Q: What does GGA-PBEsol give for In₂B₃N₅ (space group #119) (at 2 GPa) (remark: doubtful: two programs disagree under PBEsol)?
A: The average electronic part of the relative permittivity is 8.147 and the orientationally averaged refractive index in the long-wavelength limit is 2.854.

Task: estimate the SevenNet-l3i5 (machine-learned potential) result for ZnMo₂ (space group #164).
Answer: lowest zone-center optical phonon frequency (negative if imaginary) 121.7 cm-1

Q: What does HSE give for CuAg₂RbS₂ (space group #139)?
A: The calculated Eg^dir is 2.042 eV.

Q: What does r²SCAN-L give for Cu₂Si (space group #225) (on the lattice of Cu2Ge)?
A: The density of electronic states g(E) within roughly 0.2 eV on either side of the Fermi level is 0.407 states/eV per atom and the avg. Fermi velocity vF is 9.926 10⁵ m/s.

Task: estimate the r²SCAN result for AlGaInN₃ (space group #156) (at 2.5 GPa) (remark: without LO-TO splitting).
Answer: ω_max(Γ) 777 cm-1

Task: estimate the r²SCAN50 result for Ca4BiTe2Cl (space group I4/mmm).
Answer: calculated Eg^dir 3.931 eV

Task: estimate the PET-MAD-S 1.6 (machine-learned potential) result for SnAg₂BeSe₄ (space group #82).
Answer: bulk modulus K 52 GPa

Task: estimate the r²SCAN result for AlLa₃C (space group #221).
Answer: volume 28 Å³ per atom

Q: What does GGA-PBEsol give for MgHg2S3 (space group Cmc21) (remark: without LO-TO splitting)?
A: The ω_max(Γ) is 342 cm-1.

Q: What does PET-OMat-S (machine-learned potential) give for MgZnPb2As4 (space group I-4) (-1.2% uniaxial strain along [100])?
A: The lowest zone-center optical phonon frequency (negative if imaginary) is 44.70 cm-1.

Task: estimate the HSE result for ordered Ta₀.₅Nb₀.₅As₀.₂₅P₀.₇₅ (space group #25).
Answer: density of electronic states g(E) within roughly 0.2 eV on either side of the Fermi level 0.087 states/eV per atom

Q: What does r²SCAN give for AlRhNi₂ (space group #123)?
A: The mass density is 8.557 g/cm³, the nearest-neighbor distance averaged over all atoms is 2.514 Å, the cell parameter a is 3.555 Å, the cell parameter along the c axis is 3.797 Å and the average distance from the Ni site to its 12 nearest neighbors is 2.572 Å.

Task: estimate the PET-OMAD-S (machine-learned potential) result for Sc3C2 (space group R-3c).
Answer: bulk modulus K 133 GPa

Task: estimate the r²SCAN result for Ga₂InAg (space group #25).
Answer: volume 19 Å³ per atom

Q: What does r²SCAN give for HfSe (space group #216)?
A: The formation enthalpy is -0.5 eV per atom.

Q: What does GGA-PBEsol give for Cs2NaInBr4 (space group P2/m) (remark: without LO-TO splitting)?
A: The ω_max(Γ) is 118 cm-1.